DFT results

According to r2SCAN on HSE06 geometries, Re on Sn's site in rutile SnO2 (P42/mnm) (charge +2, spin 1/2, about D2h symmetry, nucleus: O with 3 Sn at 2.06 to 2.07 Å, 3.61 Å from the atom with the most spin, mean of 4 alike) has an eQV_zz/h at the ¹⁷O nucleus of 6.46 MHz and a spin density integrated over the atom's Voronoi cell of 0.001 electrons.